1. hydroxylated monoclinic ZrO2(-111), with 4.5 bridging OH per nm², surface Zr atom (bonded to 6 O; 1.7 Å below the surface's top heavy atom; one of 3 alike): HSE06 ΔSCF on r2SCAN+rVV10 geometries (remark: its lab check passed, but had no case like this; less sure for a transition metal in a compound) ΔBE(Zr 3d5/2) vs. the substrate peak -0.23 eV
2. a-SiO<sub>2</sub> (4.1 Si-CH<sub>3</sub>/nm²), Zr atom (in a molecule with no bond to the surface; bonded to 4 N) of intact adsorbed Zr(NEtMe)4, adsorbed at a surface density of 0.69 × 10¹⁴ per cm²: PBEsol ΔSCF on r2SCAN+rVV10 geometries (remark: not checked against measurements; one small patch, and a learned potential made the glass; less sure for a transition metal in a compound) core-level Zr 3d5/2 binding-energy shift (relative to Zr bonded to 4 N in gaseous Zr(NEtMe)4) -0.68 eV